DFT results

α-cristobalite SiO2(101) with single silanols (one OH per surface Si) at 4.9 per nm², reaction O-Si(OEt)3* → O-SiH(OEt)2* + MeCH=O (β-hydride elimination; following O-H* + Si(OEt)4 → O-Si(OEt)3* + EtOH; the grafted Si is bonded to one O of the surface), 1.63 nm² cell by transition-state theory on HSE06-D3(BJ)//r²SCAN+rVV10 (remark: not checked against measurements) -> log10 of the rate constant of crossing the barrier in s⁻¹ (100 °C) -30.0, log10 of the rate constant of crossing the barrier in s⁻¹ (200 °C) -20.9, log10 of the rate constant of crossing the barrier in s⁻¹ (300 °C) -15.0, log10 of the rate constant of crossing the barrier in s⁻¹ (400 °C) -10.8
(0001) surface of β-Si3N4 covered with NH2 (6.0 nm⁻²) and NH (6.0 nm⁻²), reaction N-H* + Si(OMe)4 → N-Si(OMe)3* + MeOH (first ligand exchange), 1.50 nm² cell by transition-state theory on HSE06-D3(BJ)//r²SCAN+rVV10 with a ωB97M-V cluster correction (remark: r2SCAN+rVV10 missed its lab check on barriers; a higher saddle may lie on the way) -> log10 of the rate constant of crossing the barrier in s⁻¹ (from the adsorbed state, 100 °C) -2.4, log10 of the rate constant of crossing the barrier in s⁻¹ (from the adsorbed state, 200 °C) 0.7, log10 of the rate constant of crossing the barrier in s⁻¹ (from the adsorbed state, 300 °C) 2.7, log10 of the rate constant of crossing the barrier in s⁻¹ (from the adsorbed state, 400 °C) 4.2